Computed values

DFT (PBEsol) gives Sn<sub>3</sub>Gd (#123) (uniaxial [110] strain of -1%) a computed band gap of 0.0 eV. HSE06 hybrid DFT gives Hg<sub>2</sub>Zn<sub>2</sub>SSe<sub>3</sub> (#113) an absorption edge at α = 10 μm⁻¹ of 2.429 eV, a 589 nm reflectivity of 22.20 %, an extinction coefficient k at 589 nm of 0.334, a refractive index at 193 nm of 2.735 and an extinction coefficient k at 193 nm of 1.741.